rhombohedral BiLiNa2I6 in R3
functional: r2SCAN+rVV10
energy above hull (E_hull): 19 meV atom⁻¹
E_coh per atom: 2.57 eV/atom
density ρ: 4.60 g/cm3
formation energy per atom including spin-orbit coupling: -1.011 eV/atom